Computed values

C12H12AgNO3S (P21) / r2SCAN+rVV10 / average electron effective mass: 3.40 m_e
RhRu2Ta3 (P4/mmm) / r2SCAN meta-GGA / DOS(EF): 0.62 per eV per atom
Mg2CoH5 (P4/nmm) / r2SCAN meta-GGA / mean Bader charge on magnesium atoms: 1.67 e / mean Bader charge on cobalt atoms: -0.43 e / mean Bader charge on hydrogen atoms: -0.58 e
Zr2AuAl2 (P4/mbm) / r2SCAN meta-GGA / DOS(EF): 0.27 per eV per atom